Simulation summary

Formula & Symmetry & Case & Method & Remark & Result \\
\hline
InGeO3 & P-31m & - & GGA-PBEsol & - & hole mass (harmonic mean over directions) 0.801 m_e; shear modulus (Hill average) 43.36 GPa; Young's modulus (Hill average) 114.6 GPa; elastic constant C11 206.5 GPa; elastic constant C12 84.18 GPa \\
LaAgF4 & P4/mmm & - & TASK & doubtful & hole mass (harmonic mean over directions) 8.363 m_e \\
InGaAl8As4P6 & Pm & - & TASK & - & hole mass (harmonic mean over directions) 0.345 m_e \\
MgIn2S4 & P63mc & - & rev-vdW-DF2 & - & hole mass (harmonic mean over directions) 1.547 m_e \\
CdPb4S5 & I4/mmm & +1% uniaxial strain along [100] & GGA-PBEsol & - & hole mass (harmonic mean over directions) 0.204 m_e; energy relative to the unstrained cell 0.440 meV/atom; uniaxial stress, positive in tension 0.620 GPa \\
Na5H4F & R-3m & +1% biaxial strain in the (0001) plane & mBJ & doubtful & hole mass (harmonic mean over directions) 4.945 m_e \\
Li2TlAsS4 & I-42m & - & r²SCAN & doubtful & hole mass (harmonic mean over directions) 0.742 m_e \\
SiClF3 & Cmc21 & at 3 GPa & MS0 & doubtful & hole mass (harmonic mean over directions) 3.099 m_e \\
MgCu2TiTe4 & I-4 & - & r²SCAN & doubtful & hole mass (harmonic mean over directions) 0.859 m_e \\
Sc4TeSe5 & C2 & uniaxial strain ε = +3.6% along [100] & r²SCAN & - & hole mass (harmonic mean over directions) 0.379 m_e; energy relative to the unstrained cell 7.272 meV/atom; uniaxial stress, positive in tension 2.598 GPa \\
B1 NaF & - & -1.6% (001) biaxial strain & PBEsol+D3(BJ) & - & hole mass (harmonic mean over directions) 2.217 m_e; energy relative to the unstrained cell 3.288 meV/atom; mean in-plane stress, positive in tension -2.535 GPa \\
Ag2Bi2ZrO4Se2 & I4/mmm & - & HLE17 & - & hole mass (harmonic mean over directions) 0.754 m_e \\
C6Cl6 & P21/c & +1% (100) biaxial strain & TASK & doubtful & hole mass (harmonic mean over directions) 4.163 m_e \\
C10H10F6ClN2P & C2/m & - & LDA & doubtful & hole mass (harmonic mean over directions) 5.884 m_e \\
La4SSe5 & Immm & - & AM05 & doubtful & hole mass (harmonic mean over directions) 0.736 m_e \\
SrZn7O8 & P3m1 & - & MS0 & - & hole mass (harmonic mean over directions) 0.727 m_e \\